compound; system; functional; remark; result
Si–Si scission by F⁻(aq) at Si(OH)2-Si in a Si(100) cluster model (edge site, H-terminated Si10 cage); associative pathway, 3 additional explicit waters, etchant concentration 1 mol/L; r²SCAN-D4/SMD//B3LYP-D4; "this method missed its lab check; the change with temperature is unreliable"; log10 of the Eyring rate per bond in s⁻¹ (80 °C, 1 mol/L of etchant) 6.4
Si-Si bond cleavage in Si(SiH3)(OH)2-SiH3 (a cluster model of silicon) by NH2O⁻ in aqueous solution; associative pathway, 3 additional explicit waters, etchant concentration 1 mol/L; PBE0-D3(BJ)/SMD//B3LYP-D4; "this method missed its lab check; the change with temperature is unreliable"; log10 of the Eyring rate per bond in s⁻¹ (80 °C, 1 mol/L of etchant) 6.9
aqueous cleavage of the Si-Si bond of SiH2(OH)-SiH2CH3 (a cluster model of carbon-doped silicon) by F⁻; associative pathway, 3 additional explicit waters, etchant concentration 1 mol/L; LC-ωPBE-D3(BJ)/SMD//B3LYP-D4; "this method missed its lab check; the change with temperature is unreliable"; log10 of the Eyring rate per bond in s⁻¹ (80 °C, 1 mol/L of etchant) -4.3
the aqueous cleavage of the Si-N bond of Si(NHSiH3)2(OH)-NHSiH3 (a cluster model of silicon nitride) by HF with H3PO4; 3 further explicit waters, etchant at 1 mol/L, its parts already together, associative path; PBE0-D3(BJ)/SMD//B3LYP-D4; "this method missed its lab check; the change with temperature is unreliable; another path, with a much lower barrier, may be taken instead; ωB97M-V's Si-N barriers are far below those from measured etch rates"; "log10 of the Eyring rate per bond in s⁻¹ (80 °C, 1 mol/L of preassociated etchant) 0.7; log10 of the Eyring rate per bond in s⁻¹ (160 °C, 1 mol/L of preassociated etchant) 3.2"
the aqueous cleavage of the Si-Si bond of Si(OH)3-SiH3 (a cluster model of silicon) by OH⁻; 1 further explicit water, etchant at 1 mol/L, associative path; r²SCAN-D4/SMD//B3LYP-D4; "this method missed its lab check; the change with temperature is unreliable; with so few waters the separated reactants lie too high, so the etchant seems too reactive"; log10 of the Eyring rate per bond in s⁻¹ (80 °C, 1 mol/L of etchant) 5.6
F⁻-induced Si–O scission of Si(NH2)3-OSiH3 (SiON cluster model) in water; associative pathway, 3 additional explicit waters, etchant concentration 1 mol/L; r²SCAN-D4/SMD//B3LYP-D4; "this method missed its lab check; the change with temperature is unreliable"; log10 of the Eyring rate per bond in s⁻¹ (80 °C, 1 mol/L of etchant) 2.3
the aqueous cleavage of the Si-N bond of Si(OH)3-NHSiH3 (a cluster model of silicon nitride) by HCl; 3 further explicit waters, etchant at 1 mol/L, its parts already together, associative path; ωB97M-V/C-PCM//B3LYP-D4; "this method missed its lab check; the change with temperature is unreliable; ωB97M-V's Si-N barriers are far below those from measured etch rates"; log10 of the Eyring rate per bond in s⁻¹ (80 °C, 1 mol/L of preassociated etchant) 5.3
oxidation of the Ge–Si bond in Ge(SiH3)(OH)2-SiH3 (a cluster model of SiGe) by aqueous H2O2 in the presence of H3O⁺; extra explicit H2O: 3, etchant: 1 M and preassociated, oxidation: multistep; ωB97M-V/C-PCM//B3LYP-D4; "this method missed its lab check; the change with temperature is unreliable; ωB97M-V's barriers for Ge and SiGe are far above those from measured etch rates"; log10 of the Eyring rate per bond in s⁻¹ (80 °C, 1 mol/L of preassociated etchant) -0.2
the aqueous cleavage of the Si-O bond of Si(CH=CH2)(OH)2-OSiH3 (a cluster model of a low-k film or a silane's monolayer) by OH⁻; 3 further explicit waters, etchant at 1 mol/L, associative path; PBE0-D3(BJ)/SMD//B3LYP-D4; "this method missed its lab check; the change with temperature is unreliable"; log10 of the Eyring rate per bond in s⁻¹ (80 °C, 1 mol/L of etchant) 3.7
aqueous-phase attack of the NH2O⁻ ion that cleaves the Si–N bond of Si(OH)3-N(SiH3)2 (a cluster representing silicon nitride); associative pathway, 3 additional explicit waters, etchant concentration 1 mol/L; LC-ωPBE-D3(BJ)/SMD//B3LYP-D4; "this method missed its lab check; the change with temperature is unreliable; ωB97M-V's Si-N barriers are far below those from measured etch rates"; log10 of the Eyring rate per bond in s⁻¹ (80 °C, 1 mol/L of etchant) 0.8
reaction in water in which the HO2⁻ anion oxidizes the Ge–H bond of GeF3-H; 3 extra explicit H2O, [etchant] = 1 M, multistep oxidation pathway; PBE0-D3(BJ)/SMD//B3LYP-D4; "this method missed its lab check; the change with temperature is unreliable; ωB97M-V's barriers for Ge and SiGe are far above those from measured etch rates"; log10 of the Eyring rate per bond in s⁻¹ (80 °C, 1 mol/L of etchant) -2.7
the aqueous oxidation of the Si-Si bond of SiH(SiH3)2-SiH3 (a cluster model of silicon) by H2O2 with HF; 3 further explicit waters, etchant at 1 mol/L, its parts already together, multistep oxidation; PBE0-D3(BJ)/SMD//B3LYP-D4; "this method missed its lab check; the change with temperature is unreliable"; log10 of the Eyring rate per bond in s⁻¹ (80 °C, 1 mol/L of preassociated etchant) -5.3
aqueous cleavage of the Ge-O bond of Ge(OH)2F-OSiH3 (a cluster model of SiGe's oxide) by H2O2 (keeping its O-O bond); associative pathway, 3 additional explicit waters, etchant concentration 1 mol/L; PBE0-D3(BJ)/SMD//B3LYP-D4; "this method missed its lab check; the change with temperature is unreliable"; log10 of the Eyring rate per bond in s⁻¹ (80 °C, 1 mol/L of etchant) 3.9
aqueous cleavage of the Si-N bond of Si(NH2)2(OH)-NHSiH3 (a cluster model of silicon nitride) by water (helped by NH4⁺); associative pathway, 3 additional explicit waters, etchant concentration 1 mol/L; r²SCAN-D4/SMD//B3LYP-D4; "this method missed its lab check; the change with temperature is unreliable; ωB97M-V's Si-N barriers are far below those from measured etch rates"; log10 of the Eyring rate per bond in s⁻¹ (80 °C, 1 mol/L of etchant) 5.4
the aqueous cleavage of the Si-O bond of Si(OH)2-O in the ring Si(OH)2O(Si(OH)2O) (a cluster model of strained SiO2) by F⁻; 3 further explicit waters, etchant at 1 mol/L, associative path; ωB97M-V/C-PCM//B3LYP-D4; "this method missed its lab check; the change with temperature is unreliable"; log10 of the Eyring rate per bond in s⁻¹ (80 °C, 1 mol/L of etchant) 8.9
water-induced In–O bond scission in aqueous In(OH)F(H2O)-OIn(OH)2(H2O) (a molecular model of In2O3); neat H₂O, hydrolytic route, 3 added explicit H₂O; ωB97M-V/C-PCM//B3LYP-D4; "this method missed its lab check; the change with temperature is unreliable; the metal has fewer neighbors than in many solids, so may react far more easily than its film; the metal may hold too few waters; ωB97M-V's barriers on metals are below measured ones; forms with a further bridge, which can be much lower, were left out"; "log10 of the Eyring rate per bond in s⁻¹ (80 °C, in pure water) 4.5; log10 of the Eyring rate per bond in s⁻¹ (160 °C, in pure water) 5.9"